DFT results

With r2SCAN, we obtain for B2Os2Th (space group Fddd, #70) (+1.5% biaxial strain in the (010) plane) a softest optical mode frequency at q = 0 (negative if unstable) of 63.47 1/cm.

With PBEsol, we obtain for As2Ca2Zn (space group I4/mmm, #139) a softest optical mode frequency at q = 0 (negative if unstable) of 38.24 1/cm.

With PET-OMat-S (machine-learned potential), we obtain for tetragonal hafnium oxide (+2% biaxial strain in the (001) plane) a softest optical mode frequency at q = 0 (negative if unstable) of -55.34 1/cm.

With LDA, we obtain for CdHg5Te6 (space group C2, #5) a softest optical mode frequency at q = 0 (negative if unstable) of 22.74 1/cm.

Calculations on ScGa5N6 (space group P3m1) with PET-MAD-S 1.6 (machine-learned potential) yield a softest optical mode frequency at q = 0 (negative if unstable) of 60.26 1/cm.

With PBE+D3(BJ), we obtain for ReSTe (space group P-6m2, #187) a softest optical mode frequency at q = 0 (negative if unstable) of 29.53 1/cm.

Calculations on TiSi (titanium monosilicide) (space group Cmmm, #65) (-1% uniaxial strain along [010]) with MACE-MPA-0 (machine-learned potential) yield a softest optical mode frequency at q = 0 (negative if unstable) of 153.7 1/cm.

Calculations on AsIn6P5 (space group P3m1, #156) with MACE-MPA-0 (machine-learned potential) yield a softest optical mode frequency at q = 0 (negative if unstable) of 31.77 1/cm.

Calculations on K3HI2 (space group P4/mmm) with PBE+D3(BJ) yield a softest optical mode frequency at q = 0 (negative if unstable) of -83.61 1/cm.

Calculations on CdO7PbSi2 (space group C2, #5) with MACE-MPA-0 (machine-learned potential) yield a softest optical mode frequency at q = 0 (negative if unstable) of 59.76 1/cm.

With PBE+D3(BJ), we obtain for ordered AlTe0.25Se0.5S0.25 (space group P3m1, #156) (+1.5% biaxial strain in the (0001) plane) a softest optical mode frequency at q = 0 (negative if unstable) of 23.37 1/cm, an orientationally averaged electronic relative permittivity ε_r,∞ of 7.084 and an isotropically averaged refractive index n(λ → ∞) of 2.662.

With PET-OMAD-S+D3(BJ) (machine-learned potential), we obtain for CsRbSn2Cl6 (space group P4/mmm) a softest optical mode frequency at q = 0 (negative if unstable) of -28.30 1/cm.